First-principles data

Task: estimate the r2SCAN+U+rVV10 shifted to the HSE06 gap result for RbLiWBr6 (C2/c).
Answer: refractive index at long wavelengths 1.96, electronic permittivity 3.84, refractive index at 589 nm 2.09, birefringence at long wavelengths 0.036, birefringence at 589 nm 0.076 and onset of direct absorption at 1 per μm 1.44 eV

Task: estimate the r2SCAN result for laurionite-type lead hydroxybromide.
Answer: gap slope with pressure -14.7 meV/GPa, theoretical gap slope with log volume 0.44 eV, theoretical least direct gap slope with log volume 0.05 eV and hydrostatic bulk modulus 30.1 GPa

Q: What does r2SCAN give for hafnium disilicide (P6222, No. 180)?
A: The field gradient Vzz (Hf) is 4.77 ×10²¹ V/m², the field gradient's asymmetry (Hf) is 0.01, the quadrupole coupling size (Hf) is 389 MHz, the highest NQR line (Hf) is 83.3 MHz, the field gradient Vzz (Si) is -2.95 ×10²¹ V/m² and the field gradient's asymmetry (Si) is 0.45.

Q: What does r2SCAN+rVV10 give for C20H18S2 (Cmc21)?
A: The electron density of states mass is 4.6 m_e, the effective density of conduction states at 300 K is 2.5e+20 per cm³, the distance to the next conduction band is 0.00 eV, the hole mass is 7.6 m_e, the hole density of states mass is 6.9 m_e and the effective density of valence states at 300 K is 4.5e+20 per cm³.